LAK on r2SCAN geometries predicts that an In atom (bonded to 5 O; 2.46 Å from the defect) at interstitial H (charge -1; as H on metal; nearest metals In at 1.8 Å, In at 2.2 Å, Zn at 2.4 Å, In at 2.5 Å and In at 3.1 Å) in amorphous In-Ga-Zn oxide (In:Ga:Zn = 4:2:3) (remark: such values missed their lab check, which had only other elements; a learned potential made the glass; usually not the lowest form at this charge) has a quadrupole coupling C_Q of ¹¹⁵In of 251 MHz. HSE06 on r2SCAN geometries predicts that an In atom (bonded to 4 O and 1 H; to 5 O without the defect; 2.18 Å from the defect) at an O vacancy holding one H (charge -1; as H on metal; the missing O was bonded to 3 In and 1 Zn; nearest metals In at 1.7 Å, Zn at 2.0 Å, In at 2.5 Å, In at 2.7 Å and In at 2.8 Å) in InGaZnO4 in a low-density amorphous state at 5.53 g/cm³ (remark: such values missed their lab check, which had only other elements; a learned potential made the glass; it may ionize in a larger cell; metals trap two of the electrons, and in HSE06 such forms are almost never as stable as charge +1) has a quadrupole coupling C_Q of ¹¹⁵In of -278 MHz.